DFT results

According to HISS, B on Ge's site with added H near the interface of GeO2 on Ge(001) (3.6 Å into the Ge from interface 1) (remark: one site in one model; shallow levels aren't counted) has a stable charge state q for EF = EV (Ge) of 0.00 e and a stable charge q with the Fermi energy at the bottom of the Ge conduction band of -1 e.